Calculations on wurtzite GaSb (P63mc) with WC (remark: doubtful: it includes the strain energy of another functional's geometry) yield an energy difference ΔE with respect to the zincblende phase of 13.09 meV/atom.
Calculations on SC16 gallium monoarsenide with DFT-PBEsol yield an energy difference ΔE with respect to the zincblende phase of 122.4 meV/atom.
With DFT (LDA), we obtain for SiGe (P-3m1) an energy difference ΔE with respect to the zincblende phase of 5.06 meV/atom.
With RPA@r2SCAN, we obtain for wurtzite cadmium monoxide (P63mc, No. 186) an energy difference ΔE with respect to the zincblende phase of -20.27 meV/atom.
With TM, we obtain for cinnabar (mercury(II) sulfide) (remark: doubtful: it includes the strain energy of another functional's geometry) an energy difference ΔE with respect to the zincblende phase of -72.12 meV/atom.
Calculations on rock-salt beryllium telluride with DFT-HSE06 (remark: doubtful: it includes the strain energy of another functional's geometry) yield an energy difference ΔE with respect to the zincblende phase of 582.7 meV/atom.
With sX-LDA, we obtain for AlAs (P42/mnm) (remark: doubtful: it includes the strain energy of another functional's geometry) an energy difference ΔE with respect to the zincblende phase of 77.61 meV/atom.